Relaxed structures from a DFT study of these cases:
- the reaction Zr* + F* + NH3(g) → Zr(NH2)* + HF(g) at a top Zr atom (originally bonded to 6 F; already out on the surface, 6.4 Å from its lattice site) on fluorinated monoclinic ZrO2(-111), with 18.0 F per nm²
- the reaction Zr(NH2)* + 3 F* → Zr vacancy + ZrF3(NH2)(g) at a top Zr atom (originally bonded to 6 F; already out on the surface, 6.4 Å from its lattice site) on fluorinated monoclinic ZrO2(-111), with 18.0 F per nm²
- the reaction Zr* + 4 F* → Zr vacancy + ZrF4(g) at a top Zr atom (originally bonded to 6 F; already out on the surface, 6.4 Å from its lattice site) on fluorinated monoclinic ZrO2(-111), with 18.0 F per nm²
- the reaction Zr* + 4 F* + NH3(g) → Zr vacancy + ZrF3(NH2)(g) + HF(g) at a top Zr atom (originally bonded to 6 F; already out on the surface, 6.4 Å from its lattice site) on fluorinated monoclinic ZrO2(-111), with 18.0 F per nm²
- a top Zr atom (originally bonded to 6 F; already out on the surface, 6.4 Å from its lattice site) carrying 1 NH2 (the surface has 1 F fewer) on fluorinated monoclinic ZrO2(-111), with 18.0 F per nm²

They can include metastable forms and reference structures, such as a clean host or a free molecule. Learned potentials proposed many of the starting structures, and made any amorphous part.

A slab (F47H2NO48Zr36), relaxed in r2SCAN+rVV10 with the first 48 atoms held:
134
Lattice="11.9703 0 0 -4.9808 11.1149 0 0 0 30" pbc="T T F"
F 9.416 1.998 6.005
F 3.769 5.708 6.004
F -1.879 9.416 6
F 6.556 1.361 6.582
F 0.907 5.067 6.582
F 7.224 8.771 6.582
F 2.499 2.951 6.812
F 8.819 6.657 6.812
F 3.168 10.36 6.813
F -0.054 2.424 6.918
F 6.268 6.127 6.92
F 0.618 9.832 6.919
F 1.662 0.015 7.116
F 7.983 3.722 7.116
F 2.332 7.427 7.116
F 10.669 0.321 7.457
F 5.018 4.027 7.457
F -0.633 7.733 7.457
Zr 9.733 2.516 7.792
Zr 4.082 6.221 7.793
Zr -1.568 9.925 7.79
O 4.276 0.652 7.855
O -1.375 4.358 7.854
O 4.945 8.062 7.856
Zr 6.382 0.217 8.083
Zr 0.73 3.923 8.081
Zr 7.05 7.628 8.082
Zr 3.832 2.529 8.253
Zr -1.818 6.235 8.253
Zr 4.502 9.94 8.254
F 8.421 0.907 8.529
F 2.77 4.612 8.528
F -2.88 8.319 8.529
Zr 0.496 0.382 8.725
Zr 6.815 4.087 8.724
Zr 1.165 7.793 8.724
F 1.828 2.098 8.913
F 8.149 5.802 8.914
F 2.499 9.507 8.915
O 5.924 2.207 8.965
O 0.273 5.912 8.964
O 6.593 9.617 8.966
O -0.662 2.122 9.224
O 5.658 5.827 9.225
O 0.008 9.533 9.225
O 8.57 3.279 9.473
O 2.92 6.984 9.473
O -2.73 10.69 9.473
O 3.827 2.943 10.207
O -1.817 6.655 10.2
O 4.527 10.382 10.205
O 6.654 0.235 10.502
O 0.975 3.878 10.504
O 7.35 7.654 10.539
O 0.238 0.3 10.833
O 6.554 3.995 10.831
O 0.875 7.729 10.831
Zr 5.556 2.015 11.086
Zr -0.088 5.716 11.122
Zr 6.222 9.419 11.133
O 4.242 0.473 11.322
Zr -0.292 2.342 11.289
Zr 6.027 6.059 11.339
O 4.944 7.86 11.28
O -1.394 4.135 11.375
Zr 0.384 9.774 11.358
O 4.078 5.429 11.537
Zr 2.943 7.232 11.541
Zr -2.681 10.964 11.54
O 9.718 1.735 11.606
Zr 8.608 3.559 11.561
O -1.584 9.149 11.6
Zr 8.43 0.142 11.764
Zr 2.755 3.908 11.793
Zr -2.874 7.56 11.779
O 2.438 9.336 12.033
O 8.07 5.619 12.086
O 1.757 1.891 12.153
O 1.684 5.674 12.153
O 7.287 1.939 12.342
O -3.985 9.399 12.399
O 4.577 3.001 12.666
O -1.195 6.587 12.671
O 5.198 10.339 12.694
F -0.271 2.502 13.412
O 5.934 6.165 13.449
O 0.471 10.148 13.43
O 3.462 7.596 13.572
O 8.735 3.697 13.687
O -2.294 11.097 13.69
O 2.454 3.727 13.927
O -3.254 7.407 13.928
O 8.134 0.016 13.963
F 0.789 7.598 14.002
Zr 2.182 9.157 14.145
Zr 7.732 5.451 14.211
Zr 1.479 1.714 14.258
F 0.094 5.061 14.303
O 0.215 0.101 14.494
Zr 7.774 2.096 14.541
F 6.209 8.745 14.522
F 5.659 1.38 14.61
Zr 4.579 3.355 14.576
Zr -1.13 6.875 14.639
Zr -3.521 9.436 14.599
Zr 5.23 10.734 14.678
O 6.515 3.778 14.809
F 9.831 1.594 14.994
O -1.487 8.836 15.042
Zr 4.763 7.011 15.08
Zr -0.656 10.731 15.189
O 3.992 5.13 15.345
F 3.38 1.841 15.372
F 3.902 9.216 15.438
Zr 1.786 5.117 15.533
F -2.492 5.574 15.491
F 0.969 2.979 15.774
F 6.716 6.273 15.807
F 2.56 7.061 15.812
F 1.117 9.638 15.818
F -2.664 10.793 16.035
F 0.137 6.396 16.239
F 7.645 1.766 16.413
F 7.85 8.725 16.398
F 5.734 10.431 16.648
F 4.739 0.297 16.912
N 5.026 7.595 17.163
F 2.068 4.666 17.328
H 4.141 7.887 17.576
H 5.314 6.764 17.682
Zr 6.571 9.1 18.192
F -4.19 10.523 18.576
F 7.389 7.554 18.946
F 5.14 9.482 19.383

A slab (F47H2NO48Zr36), relaxed in r2SCAN+rVV10 with the first 48 atoms held:
134
Lattice="11.9703 0 0 -4.9808 11.1149 0 0 0 30" pbc="T T F"
F 9.416 1.998 6.005
F 3.769 5.708 6.004
F -1.879 9.416 6
F 6.556 1.361 6.582
F 0.907 5.067 6.582
F 7.224 8.771 6.582
F 2.499 2.951 6.812
F 8.819 6.657 6.812
F 3.168 10.36 6.813
F -0.054 2.424 6.918
F 6.268 6.127 6.92
F 0.618 9.832 6.919
F 1.662 0.015 7.116
F 7.983 3.722 7.116
F 2.332 7.427 7.116
F 10.669 0.321 7.457
F 5.018 4.027 7.457
F -0.633 7.733 7.457
Zr 9.733 2.516 7.792
Zr 4.082 6.221 7.793
Zr -1.568 9.925 7.79
O 4.276 0.652 7.855
O -1.375 4.358 7.854
O 4.945 8.062 7.856
Zr 6.382 0.217 8.083
Zr 0.73 3.923 8.081
Zr 7.05 7.628 8.082
Zr 3.832 2.529 8.253
Zr -1.818 6.235 8.253
Zr 4.502 9.94 8.254
F 8.421 0.907 8.529
F 2.77 4.612 8.528
F -2.88 8.319 8.529
Zr 0.496 0.382 8.725
Zr 6.815 4.087 8.724
Zr 1.165 7.793 8.724
F 1.828 2.098 8.913
F 8.149 5.802 8.914
F 2.499 9.507 8.915
O 5.924 2.207 8.965
O 0.273 5.912 8.964
O 6.593 9.617 8.966
O -0.662 2.122 9.224
O 5.658 5.827 9.225
O 0.008 9.533 9.225
O 8.57 3.279 9.473
O 2.92 6.984 9.473
O -2.73 10.69 9.473
O 3.827 2.943 10.207
O -1.817 6.654 10.201
O 4.528 10.384 10.206
O 6.655 0.234 10.505
O 0.975 3.877 10.504
O 7.35 7.655 10.541
O 0.238 0.301 10.833
O 6.553 3.997 10.83
O 0.877 7.729 10.831
Zr 5.557 2.014 11.086
Zr -0.087 5.715 11.121
Zr 6.22 9.422 11.138
O 4.243 0.472 11.32
Zr -0.291 2.342 11.288
Zr 6.026 6.061 11.336
O 4.942 7.861 11.274
O -1.393 4.136 11.375
Zr 0.387 9.774 11.357
O 4.08 5.426 11.537
Zr 2.944 7.229 11.539
Zr -2.68 10.964 11.54
O 9.718 1.737 11.605
Zr 8.607 3.56 11.561
O -1.582 9.149 11.599
Zr 8.434 0.146 11.768
Zr 2.755 3.906 11.795
Zr -2.873 7.561 11.779
O 2.444 9.332 12.035
O 8.066 5.619 12.088
O 1.756 1.893 12.153
O 1.685 5.672 12.153
O 7.287 1.946 12.339
O -3.983 9.401 12.397
O 4.57 2.99 12.666
O -1.187 6.59 12.673
O 5.198 10.339 12.7
F -0.277 2.498 13.411
O 5.925 6.184 13.446
O 0.474 10.149 13.426
O 3.473 7.581 13.573
O 8.748 3.698 13.688
O -2.292 11.097 13.695
O 2.458 3.729 13.934
O -3.25 7.407 13.924
O 8.134 0.031 13.959
F 0.806 7.594 14.013
Zr 2.189 9.16 14.141
Zr 7.736 5.452 14.211
Zr 1.476 1.716 14.257
F 0.103 5.061 14.311
O 0.22 0.1 14.498
Zr 7.782 2.101 14.54
F 6.218 8.742 14.517
F 5.66 1.376 14.627
Zr 4.577 3.343 14.577
Zr -1.124 6.874 14.64
Zr -3.522 9.434 14.599
Zr 5.235 10.734 14.695
O 6.511 3.781 14.769
F 9.83 1.591 15.025
O -1.481 8.836 15.038
Zr 4.768 6.992 15.066
Zr -0.654 10.728 15.185
F 3.377 1.832 15.381
O 4.005 5.12 15.355
F 3.888 9.237 15.412
Zr 1.794 5.123 15.543
F -2.488 5.575 15.487
F 0.963 2.968 15.774
F 6.709 6.253 15.794
F 2.599 7.048 15.832
F 1.122 9.649 15.81
F -2.662 10.784 16.046
F 0.15 6.405 16.241
F 7.625 1.828 16.418
F 7.875 8.713 16.395
F 5.754 10.378 16.642
F 4.713 0.261 16.932
F 5.102 7.72 16.917
F 2.054 4.642 17.331
Zr 6.546 8.958 18.186
F 7.276 7.27 18.696
H -3.126 10.397 18.66
N -4.104 10.303 18.901
F 5.101 9.336 19.352
H -4.342 11.027 19.568
